Simulation summary

1. NbW7 (space group P4/mmm), Cr substituting for Nb, 1 in 4: r2SCAN+rVV10 electronic DOS in a window of about ±0.4 eV centered on the Fermi energy 0.396 states/eV per atom
2. monoclinic MgZn2O3 (space group Cc): BEEF-vdW (remark: doubtful: it includes the strain energy of another functional's geometry) formation energy from the elements -1.9 eV atom⁻¹